Computed values

Calculations on the aqueous cleavage of the Sn-O bond of Sn(OH)3-OSn(OH)2CH3 (a cluster model of a tin-oxo resist) by H3PO4 (3 further explicit waters, etchant at 1 mol/L, an alternative to the lowest path found, a path on which the metal first binds the new group) with ωB97M-V/SMD//B3LYP-D4 (remark: this method missed its lab check; rough, as a constrained structure stands in for a saddle; the metal has fewer neighbors than in many solids, so may react far more easily than its film; the metal may hold too few waters; ωB97M-V's barriers on metals are below measured ones; forms with a further bridge, which can be much lower, were left out) yield a Gibbs free energy barrier at 25 °C (largest rise from the reactants or any preceding minimum) of 44.1 kJ/mol.